Simulation summary

Formula; Space group; System; Method; Remark; Result
GaAlInSc₂N₅; C2/m; -; SevenNet-l3i5 (machine-learned potential); -; "modulus of rigidity (Hill average) 85.14 GPa; isotropic Young's modulus in the Voigt–Reuss–Hill (VRH) scheme 223.7 GPa; highest phonon frequency at q = 0 for the cell used in the calculation 682.3 1/cm; energy of mixing ΔE_mix (reference states: Sc₂InAl₂N₅ and Sc₂InGa₂N₅, both in space group R3̄m) 3.484 meV atom⁻¹; ν_VRH 0.314; polycrystalline longitudinal elastic wave velocity vl 7.445 km/s"
AlZrHfN₃; C2; -; LDA; -; DOS within ~0.4 eV of EF 0.246 states/eV per atom
BiTiLa₂O₆; R3; Sn_Ti, 1 out of 4; RPBE; doubtful: the moment doesn't fit the electron count, so bands are partly filled on this k-mesh; "total spin magnetic moment of the cell 2.986 μB; max. atomic spin moment ms 0.520 μB"
Ag₂SrSi₂; I4/mmm; Ge_Si, 1 out of 10; PET-OMAD-S (machine-learned potential); -; substitutional energy -0.1 eV
WMoS3Te; P3m1; neutral Mo-on-S antisite (site 3 of 3), 24-atom cell; rev-vdW-DF2; -; "total spin magnetic moment of the cell 2 μB; max. atomic spin moment ms 1.572 μB"
BiSb3Se3Te3; Cm; -; PBE0@PBE; doubtful: the step to a band edge, which was taken from another method's bands, may not hold here; theoretical direct band gap 0.438 eV
tetragonal PbTiO3; P4mm; N substituting for O (1-fold site), 16.7% N; PBE; doubtful: the moment doesn't fit the electron count, so bands are partly filled on this k-mesh; "total spin magnetic moment of the cell 0.684 μB; max. atomic spin moment ms 0.340 μB"
SnNiO₂Cl₂; Pmm2; neutral Va_O (site 2 of 2), 24-atom host supercell; rev-vdW-DF2; -; "avg. 1NN radial relaxation around the defect (+ outward, − inward) -0.005 Å; greatest distance moved by any host atom 0.185 Å"
ScInNb2O8; P2; neutral F interstitial, 24-atom cell, from the pure elements; SevenNet-0 (machine-learned potential); -; defect formation energy 0.4 eV
BaSiGe; I4₁md; -; PET-MAD-S 1.6 (machine-learned potential); -; K0 42 GPa
W4Mo; R-3m; (0001) surface, 13.7 Å film; PBE; -; DOS within ~0.2 eV of EF 0.569 states/eV per atom
α-Bi; -; -; BLYP; doubtful; DOS within ~0.2 eV of EF 0.065 states/eV per atom
AlV₂C MAX phase; P6₃/mmc; (101̄0) slab, film 7.6 angstroms in thickness; PBE; -; surface energy σ 3.0 J m-2
β-Ge3N4; P63/m; -; PET-MAD-S 1.6 (machine-learned potential); -; V/N 12 Å³ per atom
MoTiS₄; P6̄m2; Bi_S (next to 3 Ti), 1 out of 16; LDA; doubtful: it includes the strain energy of another functional's geometry; substitutional energy 1.9 eV
ferroelectric LiNbO3; R3c; (11-20) surface, 10.4 Å film; HSE06@PBE; -; IP 7.8 eV